crystal	space group	method	result
trigonal K3Cu2HgF9	P-3m1	r2SCAN	density of states at the Fermi level with spin-orbit coupling 0.12 per eV per atom
orthorhombic Ca2LaAu3	Cmmm	r2SCAN	density of states at the Fermi level with spin-orbit coupling 0.59 per eV per atom
monoclinic Hf2Zr2Ti3	C2/m	r2SCAN	density of states at the Fermi level with spin-orbit coupling 1.11 per eV per atom; cohesive energy with SOC 5.22 eV per atom
hexagonal Mg2Au	P-62m	r2SCAN	density of states at the Fermi level with spin-orbit coupling 0.27 per eV per atom
V6W3Ru	P21/m	r2SCAN	density of states at the Fermi level with spin-orbit coupling 0.60 per eV per atom; cohesive energy with SOC 5.84 eV per atom
orthorhombic Y7Te2	Pnma	r2SCAN+rVV10	density of states at the Fermi level with spin-orbit coupling 0.56 per eV per atom
rhombohedral LaZrSb2	R-3m	r2SCAN+rVV10	density of states at the Fermi level with spin-orbit coupling 0.57 per eV per atom
CuAu2Zn6	C2/m	r2SCAN	density of states at the Fermi level with spin-orbit coupling 0.22 per eV per atom
orthorhombic SmIr2B2	Fddd	r2SCAN	density of states at the Fermi level with spin-orbit coupling 0.39 per eV per atom
monoclinic Pd3BiTe	P2/m	r2SCAN	density of states at the Fermi level with spin-orbit coupling 0.61 per eV per atom
Na2Ca2Ta3O10	I4/mmm	r2SCAN	density of states at the Fermi level with spin-orbit coupling 0.10 per eV per atom; cohesive energy with SOC 6.34 eV per atom
monoclinic MnPd4Au	C2/m	r2SCAN	density of states at the Fermi level with spin-orbit coupling 0.43 per eV per atom
MnNi2AuN	P4/mmm	r2SCAN	density of states at the Fermi level with spin-orbit coupling 0.41 per eV per atom
monoclinic RuV5Te12	C2/m	r2SCAN+rVV10	density of states at the Fermi level with spin-orbit coupling 0.54 per eV per atom
cubic Ta2NbRh	Fm-3m	r2SCAN	density of states at the Fermi level with spin-orbit coupling 0.48 per eV per atom; cohesive energy with SOC 6.96 eV per atom
cubic RhIrZn2	Fm-3m	r2SCAN	density of states at the Fermi level with spin-orbit coupling 0.57 per eV per atom; cohesive energy with SOC 3.95 eV per atom
Y11Ir4Zn9	Cmmm	r2SCAN	density of states at the Fermi level with spin-orbit coupling 0.52 per eV per atom; cohesive energy with SOC 4.03 eV per atom
trigonal CePuPt2As2	P-3m1	r2SCAN	density of states at the Fermi level with spin-orbit coupling 0.44 per eV per atom
rhombohedral Sc4Rh2PtIn	R-3m	r2SCAN	density of states at the Fermi level with spin-orbit coupling 0.54 per eV per atom
orthorhombic Zr6Mn2Pt	Immm	r2SCAN	density of states at the Fermi level with spin-orbit coupling 0.92 per eV per atom; cohesive energy with SOC 5.24 eV per atom
monoclinic CaAg3Au2	C2/m	r2SCAN	density of states at the Fermi level with spin-orbit coupling 0.28 per eV per atom
Sn3SbTe2	Immm	r2SCAN+rVV10	density of states at the Fermi level with spin-orbit coupling 0.42 per eV per atom
monoclinic GeSb3Te6	P21/m	r2SCAN+rVV10	density of states at the Fermi level with spin-orbit coupling 0.32 per eV per atom
monoclinic Na3Cd2HfO6	C2/m	r2SCAN	density of states at the Fermi level with spin-orbit coupling 0.30 per eV per atom